Rb3KAg2Sb2 (space group Pm, #6), Ba substituting for K, 1 in 4 by optB88-vdW (remark: doubtful: it includes the strain energy of another functional's geometry) => ΔE_sub 0.0 eV